- Nb7Mn6 [R-3m]: r²SCAN+rVV10 calculated energy band gap 0.0 eV